Formula; Space group; Case; Theory; Remark; Ballistic conductance per width [G₀/nm]; Ballistic conductance per cross-sectional area [×10¹⁵ S/m²]; Ratio to the bulk's ballistic conductance per area; Ratio to the bulk's conductivity (at the same constant relaxation time)
Ir; Fm-3m; free-standing 0.77 nm thick (100) film, d = 4 ML, current parallel to [001], T = 300 K; DFT-r2SCAN; not checked against measurements; 22.2; 2.23; 1.10; 0.769